Simulation summary

Within r2SCAN+rVV10, AlBN2 in Pm (ε_biax = +3.6% in the (100) plane, all other strains zero) is found to have a calculated electronic band gap of 2.03 eV.